Calculations on Au4BC (space group P4/mmm) with HISS yield a lowest ω_opt(Γ) (< 0 if imaginary) of -206.2 cm^-1.
With GGA-PBEsol, we obtain for BaGa₂In₂ (space group I4/mmm) a lowest ω_opt(Γ) (< 0 if imaginary) of 48.52 cm^-1.
Calculations on ordered Zr₀.₅Ti₀.₅Zn₂ (space group F-43m) with GGA-PBEsol yield a lowest ω_opt(Γ) (< 0 if imaginary) of 104.0 cm^-1.
With GGA-PBEsol, we obtain for Cu₂Mo₂RhRu₃ (space group Amm2) a lowest ω_opt(Γ) (< 0 if imaginary) of 101.8 cm^-1, an electron-phonon mass enhancement parameter λ of 0.436 and an electron MFP at 300 K of 5.481 nm.
With GGA-PBEsol, we obtain for Al₃As₂GaP₂ (space group Pmm2) (at 1.5 GPa) a lowest ω_opt(Γ) (< 0 if imaginary) of 74.92 cm^-1, a direction-averaged lattice contribution to the thermal conductivity at 300 K of 32.04 W m⁻¹ K⁻¹ and a mean phonon thermal conductivity κph at 300 K, excluding phonon-isotope scattering of 32.34 W m⁻¹ K⁻¹.
With SevenNet-0 (machine-learned potential), we obtain for Hf2Ti2C3 (space group I4/mmm) a lowest ω_opt(Γ) (< 0 if imaginary) of 144.8 cm^-1.
With HSE06, we obtain for CaInIrLa (space group Amm2) a lowest ω_opt(Γ) (< 0 if imaginary) of 77.38 cm^-1.
With MEAM (force field), we obtain for MoPt₃ (space group Pmmn) (+0.8% biaxial strain in the (100) plane) a lowest ω_opt(Γ) (< 0 if imaginary) of 63.05 cm^-1.